Simulation summary

formula & symmetry & system & theory & calculated band gap [eV] \\
\hline
Sr4SiSe2 & I-42d & start: r²SCAN & GW (G₀W₀@r2SCAN) & 1.69 \\
Li25Zr12CN23 & P1 & - & HSE & 2.46 \\
MgZnSi2N4 & Pc & - & r²SCAN & 4.05 \\
VP2O7 & P-1 & - & r²SCAN & 0.71 \\
NiAu3 & P4/mmm & - & r²SCAN & 0.00 \\
KSiB5 & P4mm & - & DD-r2SCANH & 0.97 \\
LiMg3Ga3Te8 & P-4 & - & HSE & 2.38 \\
AgIn8Al7O24 & P-6m2 & - & HSEsol & 2.10 \\
Cu2HgSiO4 & I-42m & - & HSE & 0.00 \\
SrAl2C2 & P-3m1 & - & r2SCANh & 1.21 \\
Pb3O2(OH)2 & I-4 & - & vdW-DF-cx & 2.52 \\
ScSb5O14 & P-1 & - & HSE & 2.90 \\
Rb2Ba22Si8O39 & P4/m & - & HSE & 3.28 \\
InAlSi2Se4S2 & P1 & - & HSE06 with spin-orbit coupling & 3.23 \\
K4MgS3 & P-1 & - & r2SCAN+rVV10 & 3.13 \\
WGa31Sn8Sb16Te8 & Cm & - & r2SCAN+rVV10 & 0.12 \\
ZnAl3GeN5 & P21 & - & HSE & 4.53 \\
EuTa7O19 & P321 & - & HSE & 2.07 \\
CeHfSi2O8 & I-4m2 & - & HSE & 3.72 \\
Si41C39 & P-4 & - & HSE & 1.90 \\
Ag5Au2In5(SO4)12 & P2/m & - & HSE & 2.06 \\
Cs2SnWN4 & I-4 & - & r2SCAN+rVV10 & 2.89 \\
BiInF8 & C2/m & - & HSE06+D3 & 5.05 \\
GaTaF6 & P2/c & - & HSE & 5.00 \\